formula; system; theory; bulk resistivity × MFP, c direction [10⁻¹⁶ Ω m²]; mean biaxial stress (tension positive) [GPa]
B11 TiAg; +1.5% (001) biaxial strain; DFT-r2SCAN; 30.31; 2.190